[r²SCAN] La3Pd2AgIn3 [P-62m, no. 189]: volume = 25 Å³/atom
[r²SCAN] Cu2AuZn3 [Cmmm]: volume = 14 Å³/atom
[r²SCAN] Mg5PdZn2 [I4/mcm, no. 140]: volume = 19 Å³/atom
[r²SCAN] WFePd14 [P4/mmm]: volume = 15 Å³/atom